Simulation summary

SnGeSeTe (R3m) by B3LYP -> theoretical smallest valence-to-conduction band gap at the same k-point 0.832 eV
Hg2SnSe4 (I-4) by HSEsol -> theoretical smallest valence-to-conduction band gap at the same k-point 0.847 eV
hexagonal InGaO3 (P63/mmc), at 1.5 GPa by HSE06@PBE -> theoretical smallest valence-to-conduction band gap at the same k-point 3.445 eV [measured: InGaO3 (β-Ga2O3 type, C2/m) at ambient pressure: band gap = 3.3 eV (approximate)]
HfZrP2I2, free-standing 2D crystal by r2SCAN meta-GGA -> theoretical smallest valence-to-conduction band gap at the same k-point 1.117 eV
aluminum tantalate (Cmmm), at p = 9 GPa by GW (G0W0 from PBE) -> theoretical smallest valence-to-conduction band gap at the same k-point 3.561 eV
ordered Sc0.5In0.5N (R-3m) by B3LYP -> theoretical smallest valence-to-conduction band gap at the same k-point 4.151 eV
Cs2CdS2O6 (R-3m) by DFT (PBE) -> theoretical smallest valence-to-conduction band gap at the same k-point 3.138 eV
Li2MgZrO4 (I-4m2), +1.6% uniaxial strain along [001] by PBE0 -> theoretical smallest valence-to-conduction band gap at the same k-point 5.713 eV
Al2GaP2As (P3m1), -3% biaxial strain in the (10-10) plane by PBE0@PBE -> theoretical smallest valence-to-conduction band gap at the same k-point 2.976 eV
tetragonal zirconium oxysulfide (P4/nmm), (001) in-plane biaxial strain of +0.75% by HSE06@PBE -> theoretical smallest valence-to-conduction band gap at the same k-point 1.941 eV
Cs2KSbI6 (Fm-3m) by DFT (PBE) -> theoretical smallest valence-to-conduction band gap at the same k-point 2.374 eV
InGa2Al3Sb6 (Pm) by HSE06@PBE -> theoretical smallest valence-to-conduction band gap at the same k-point 1.116 eV
Ga5AlP6 (P3m1) by HSE06@PBE -> theoretical smallest valence-to-conduction band gap at the same k-point 2.422 eV
ordered GaP0.5As0.5 (P3m1) by HSE06 hybrid DFT -> theoretical smallest valence-to-conduction band gap at the same k-point 1.605 eV [measured: GaP0.5As0.5 (alloy, F-43m): smallest direct gap = 2.04 eV (polycrystal, 1e+17 carriers per cm³, 300 K, electroreflectance)]
Sn2ZrTiO6 (P4mm), at p = 2 GPa by HSE06 hybrid DFT (remark: doubtful: the step to a band edge, which was taken from another method's bands, may not hold here) -> theoretical smallest valence-to-conduction band gap at the same k-point 3.579 eV
ordered Mg0.75Zn0.25O (P4/mmm), uniaxially strained by -1.5% along [001] by HSE06@PBE -> theoretical smallest valence-to-conduction band gap at the same k-point 5.718 eV